Calculated properties

| crystal | symmetry | theory | G-modulus [GPa] | modulus of elasticity [GPa] | expt. |
|---|---|---|---|---|---|
| O6SiSr2V | Fm-3m, #225 | r²SCAN | 130 | 318 | - |
| SrZrSiO5 | C2/c | r2SCAN+rVV10 | 50 | 131 | - |
| BeCo2Re2Si | Cmcm, #63 | r²SCAN | 194 | 484 | - |
| CoEuGa5 | P4/mmm, #123 | r²SCAN | 61.3 | 148 | - |
| beryllium sulfate | I-4, #82 | r2SCAN+rVV10 | 38 | 87 | - |
| AgCdCsO2 | P2/c, #13 | r2SCAN+rVV10 | 14 | 37 | - |
| Be2Lu | Fd-3m, #227 | r²SCAN | 66.7 | 158 | - |
| CsO8P2Sb | P-3, #147 | r2SCAN+rVV10 | 31 | 72 | - |
| CdCs2Te4Ti | I-42m, #121 | r²SCAN | 10 | 25 | - |
| Ir3Rh3V2 | R-3m, #166 | r²SCAN | 203.8 | 503 | - |
| Cr2O6SbTl | R-3, #148 | r2SCAN+rVV10 | 34 | 88 | - |
| AsBS4 | I-4, #82 | r²SCAN | 25 | 60 | - |
| cesium hexachlororhenate | Fm-3m, #225 | r2SCAN+rVV10 | 9 | 22 | - |
| Bi2Cs2MgSr | Pmc2_1, #26 | r2SCAN+rVV10 | 14 | 34 | - |
| beryllium oxide | P4_2/mnm, #136 | r²SCAN | 139.9 | 344 | BeO (P63mc): shear modulus = 159 GPa; BeO (phase not stated): Young's modulus = 345 GPa (substrate ceramic with traces of glass) |
| ReTa | Fd-3m, #227 | PBE | 122 | 319 | - |
| In8RhZr2 | P4/mmm, #123 | r²SCAN | 31.7 | 85 | - |
| LaPaS4 | R-3m, #166 | r²SCAN | 30 | 81 | - |
| IrPt2Sc | P4/mmm, #123 | r²SCAN | 127 | 323 | - |
| Au2CdY | Fm-3m, #225 | r²SCAN | 21 | 58 | - |
| As3Rh4Sr | P4/mmm, #123 | r²SCAN | 49 | 128 | - |
| Gd3InN | Pm-3m, #221 | r²SCAN | 60.1 | 146 | - |
| B2Be3O6 | P31m, #157 | r²SCAN | 166 | 397 | - |
| MgB7 | Cmmm | PBE | 134 | 318 | - |